Q: What does r²SCAN + spin-orbit coupling give for Ag2PbGaF8 (space group P2/m)?
A: The orbital moments (spins along b, Ag) is 0.040 μB and the orbital moments (spins along [0.11 0 1], Ag) is 0.053 μB.

Task: estimate the r²SCAN+U result for MgNiMnO(PO4)2 (space group Pnma).
Answer: net magnetic moment 0.1 μB/atom

Q: What does DFT (r2SCAN) give for orthorhombic In3RhMgCa (space group #51)?
A: The bulk modulus is 63 GPa.

Q: What does DFT (r2SCAN) give for TiVS2 (space group Pmma)?
A: The volume is 16 Å³/atom.